Calculated properties

[HISS] La2CuGeAl6 (P4mm, No. 99): volume = 20.1 Å³ per atom
[HISS] 4H-silver, +2.4% uniaxial strain along [11-20]: theoretical band gap = 0.00 eV [lab value: unstrained Ag (phase not stated): band gap 0 eV (a metal, no gap)]
[WC] Ti2Cd (Fmmm): density of states within about 0.4 eV of the Fermi level = 0.776 states/eV per atom
[HSE06] TaHfInC (P-6m2, No. 187): density of states within about 0.2 eV of the Fermi level = 0.258 states/eV per atom, shear modulus (Hill average) = 113.2 GPa, Young's modulus (Hill average) = 277.4 GPa, elastic constant C11 = 333.0 GPa, elastic constant C12 = 90.90 GPa, elastic constant C13 = 96.19 GPa
[PBEsol] La2HfZrO7 (Cm, No. 8), at 15 GPa: theoretical smallest direct gap = 3.193 eV
[r²SCAN+D3(BJ)] Ca3MgCu2 (P4/mmm), +0.5% biaxial strain in the (100) plane: density of states within about 0.2 eV of the Fermi level = 0.780 states/eV per atom, energy relative to the unstrained cell = 0.262 meV/atom, mean in-plane stress, positive in tension = 0.311 GPa
[r²SCAN] SrCa2Mg6N6 (P-31m): mean lattice thermal conductivity at 300 K = 9.681 W/(m K), lattice thermal conductivity across the c axis at 300 K = 10.37 W/(m K), lattice thermal conductivity along the c axis at 300 K = 8.305 W/(m K), mean lattice thermal conductivity at 300 K with a single isotope of each element = 9.834 W/(m K)
[HSE06] Hf2ZnN (P63/mmc, No. 194): lowest optical phonon at the zone centre (negative if imaginary) = 47.84 cm⁻¹